Computed values

[r²SCAN+rVV10] corundum-type Ti2O3 (R-3c) (remark: doubtful: the average over energy may be far from the value at the Fermi level itself, and can even change the other way): DOS within ~0.4 eV of EF = 0.529 states/eV per atom
[DFT (r2SCAN)] In5Sn2Bi4 (P2/m): DOS within ~0.4 eV of EF = 0.468 states/eV per atom
[HISS] RhPt3Al4 (R3), Pd substituting for Pt, 1 in 12: DOS within ~0.4 eV of EF = 0.347 states/eV per atom
[SOGGA] La3Pt4 (R-3), Pt-site Co (CoPt) (site 2 of 3), 1 in 16: DOS within ~0.4 eV of EF = 0.513 states/eV per atom